Calculated properties

Calculations on Ir on the Zn site in ZnO (net spin 2 μB at charge +1 and 3 μB at charge 0) with HISS (remark: a lower electronic state was found; such values missed their lab check) yield an optical ionization energy (vertical) for electron detrapping from charge 0 of 2.39 eV and an E_em for hole capture at q = 0 (vertical, if radiative) of 1.07 eV.
Calculations on the gas-phase abstraction Ru(cod)(CO)3 + O → Ru(cyclo[CH2CH2CHCHCH2CHCHCH])(CO)3 + OH (cod: 1,5-cyclooctadiene) with PW6B95-D3(BJ)//ωB97X-D3(BJ) (remark: the same calculation in ωB97M-V missed its lab check on transition metals' reaction enthalpies) yield a reaction enthalpy ΔH_r (298 K) of -83.3 kJ mol⁻¹.
Calculations on a substitutional vanadium impurity in Ge (at the measured lattice, charge -1, spin 1, about Td symmetry, nucleus: V with 4 Ge at 2.46 to 2.47 Å, part of the defect and with the most spin) with r²SCAN on HSE06 geometries (remark: not checked against measurements) yield a ⁵¹V nuclear quadrupole coupling constant (NQCC) of 0.00 MHz.
With rev-vdW-DF2, we obtain for the band of the C-C stretch of CH3 bonded to C (mixed with the N-C stretch of CH2 bonded to C and N; the lower in wavenumber of 2 such; 2 modes per cell) at the reacting site after the step O-H* + O-Hf(NEtMe)3* → (O)2Hf(NEtMe)2* + HNEtMe (earlier: Hf(NEtMe)4 binds at O-H and loses NEtMe as HNEtMe) on amorphous SiO2 with 4.1 OH/nm² (1.5 nm² cell) (remark: one small patch, and a learned potential made the glass; the product may have lower forms) a d_avg of the bonds involved in the stretching mode of 1.530 Å.
Calculations on Al on Si's site next to Al on Si's site in Si2N2O (Cmc21) (charge 0, spin 1, about C1 symmetry, nucleus: Si with 1 O at 1.61 Å and 3 N at 1.71 to 1.73 Å, 1.73 Å from the atom with the most spin) with HSE06 (remark: the isotropic part lacks core polarization) yield a ²⁹Si a_iso of 14.4 MHz and an A_dip(²⁹Si) (A∥ = A_iso + 2A_dip) of -0.30 MHz.
With HSE06 on r²SCAN geometries, we obtain for substitutional Si on the P site at the Ga-core 30° Shockley partial in GaP (F-43m, #216) (Burgers vector 1/6⟨112⟩, line along ⟨110⟩, glide plane (111), core structure: glide set, with its core atoms paired along the line, one defect per 15.4 Å of line) (remark: not checked against measurements) a ground-state charge of the core-segregated defect with E_F at the middle of the band gap of -1 e, a thermodynamically stable defect charge state in bulk, midgap Fermi level of -1 e and a Fermi level above the bulk VBM at which the defect in the bulk changes between charge states 0 and -1 of 0.14 eV.
With RPBE//r²SCAN+rVV10, we obtain for the removal of one surface atom as Ta(g) on O adsorbed on clean cubic TaN(100), coverage 20.8 nm⁻² (0.77 nm² cell) (remark: not checked against measurements; a rebuilt layer, which a real surface needn't reach; an upper bound; r2SCAN+rVV10's magnetism here may be an artefact; the slab may be too thin; the starting surface has a lower form) a removal energy of the most easily removed site found, with surface species providing any ligands of 9.81 eV.
Calculations on substitutional N solute on the As site at a coherent (111) twin boundary in BAs (F-43m, #216) (a rotation twin, charge 0) with r²SCAN (VASP) yield a relaxation volume Ω_rel in the bulk-like region distant from the fault of -18.2 Å³.
Calculations on the aqueous equilibrium [TaO(OH)3(H2O)2] + C6H15NO3 ⇌ [Ta(C6H12NO3)(OH)2] + 4 H2O (ligand, in any protonation state: triethanolamine) with PBE0-D3(BJ)/SMD//B3LYP-D4 with no outer waters (remark: not checked against measurements, and ωB97M-V/SMD's mean absolute error on binding constants is 9.3 log units) yield a log K at 25 °C of 15.7.
Calculations on V_O near the amorphous-Al2O3/ZnO(11-20) interface (0.6 Å into the ZnO from interface 2, at a site bonded to 1 Al + 3 Zn) with TASK (remark: one site in one model; a metastable level in HSE06; the same calculation in HSE06 missed its lab check) yield a defect transition level (+2/+1) above E_V of ZnO of 2.02 eV and a defect transition level (+1/0) above E_V of ZnO of 1.32 eV.
Calculations on a recoiling C atom in SiC (P63mc) (4H polytype, on one of the polytype's inequivalent sites, bonded to 4 Si, 192-atom cell at 0 K, kicked about 3° off [0001], 68° from pointing at a bonded neighbour, on a line that passes 0.2 Å from the Si atom 3.1 Å ahead, one trajectory after a recoil of 97.2 eV) with r2SCAN (remark: not checked against measurements) yield an E_stored (relaxed defect configuration) of 17.90 eV.
Calculations on the aqueous equilibrium [Sc(H2O)7]³⁺ + Cl⁻ ⇌ [ScCl(H2O)5]²⁺ + 2 H2O with ωB97M-V/SMD//B3LYP-D4 with no outer waters (remark: this method missed its lab check; the method's mean absolute error on like measurements is 9.3 log units) yield a log₁₀ K_bind (25 °C) of 9.8 and a standard Gibbs free energy of reaction at 25 °C of -55.8 kJ mol⁻¹.